Simulation summary

[rev-vdW-DF2] TaSiGe (P3112): heat of formation = -0.32 eV per atom
[r2SCAN+rVV10] Zr2HfN (Cmmm, No. 65) (remark: doubtful: it includes the strain energy of another functional's geometry): heat of formation = -1.09 eV per atom
[r2SCAN] Al5In2Sb6As (R3m, No. 160): heat of formation = -0.25 eV per atom
[HSE06] Co3MnLa2P4 (P-4m2, No. 115): heat of formation = -0.68 eV per atom
[PET-OMat-S (machine-learned potential)] Pd4InSn2Sb (I4/mmm): heat of formation = -0.25 eV per atom
[WC] Cu3W2Ti2 (P3m1, No. 156) (remark: doubtful: it includes the strain energy of another functional's geometry): heat of formation = 0.05 eV per atom
[MACE-MPA-0 (machine-learned potential)] FeCo5Ti6 (Immm, No. 71): heat of formation = -0.39 eV per atom
[r2SCAN] Ca3Se2S (Pm, No. 6): heat of formation = -2.15 eV per atom
[r2SCAN] Ni2CaSrO4 (I4/mmm, No. 139): heat of formation = -2.05 eV per atom
[MACE-MPA-0 (machine-learned potential)] AgCuSb2N4 (I-4, No. 82): heat of formation = 0.59 eV per atom
[PET-OMat-S (machine-learned potential)] AlP2N3 (P-3m1, No. 164) (remark: doubtful: it includes the strain energy of another functional's geometry): heat of formation = 0.03 eV per atom
[HSE06] Cu2MgGeTe4 (Amm2, No. 38) (remark: doubtful: it includes the strain energy of another functional's geometry): heat of formation = -0.32 eV per atom
[HSE06] Cu4AuIr (Pmmm, No. 47) (remark: doubtful: it includes the strain energy of another functional's geometry): heat of formation = 0.09 eV per atom
[LDA] HfCaN2 (Imma, No. 74), ordered variant in P-1 (remark: doubtful: it includes the strain energy of another functional's geometry): heat of formation = -2.11 eV per atom
[PET-OMAD-S (machine-learned potential)] Hg5Se4Te (P3m1): heat of formation = -0.18 eV per atom
[optB88-vdW] In2AgLiSe4 (Ama2, No. 40) (remark: doubtful: it includes the strain energy of another functional's geometry): heat of formation = -0.60 eV per atom